Simulation summary

We ran MACE-MPA-0 (machine-learned potential) on HfTa3Pt8 [Immm] (remark: doubtful: the cell and its end members may not have kept one structure) and found that its energy of mixing from HfPt2 and TaPt2 in the I4/mmm structure is -2.738 meV/atom. When HfPt4Ta [Cmmm] is calculated with PBEsol (remark: doubtful: the cell and its end members may not have kept one structure), the energy of mixing from HfPt2 and TaPt2 in the I4/mmm structure is -15.48 meV/atom.